r2SCAN+rVV10 gives Ca3GeBr8 in R-3m a quadrupole coupling size (Ge) of 2.69 MHz and a highest NQR line (Ge) of 0.448 MHz.
r²SCAN gives rhombohedral Mg<sub>2</sub>PdCu<sub>2</sub> in No. 166 a quadrupole coupling size (Pd) of 159 MHz, a highest NQR line (Pd) of 47.6 MHz, a field gradient Vzz (Cu) of -1.88 ×10²¹ V/m², a field gradient's asymmetry (Cu) of 0.00, a quadrupole coupling size (Cu) of 10.0 MHz and a highest NQR line (Cu) of 5.01 MHz.
r2SCAN+rVV10 gives trigonal La<sub>6</sub>Co<sub>2</sub>Pd in No. 162 a quadrupole coupling size (Co) of 2.89 MHz, a highest NQR line (Co) of 0.619 MHz, a field gradient Vzz (Pd) of -1.71 ×10²¹ V/m², a field gradient's asymmetry (Pd) of 0.00, a quadrupole coupling size (Pd) of 27.2 MHz and a highest NQR line (Pd) of 8.17 MHz.
r²SCAN predicts that CoAuS2 in R-3m has a quadrupole coupling size (S) of 7.54 MHz and a highest NQR line (S) of 3.77 MHz.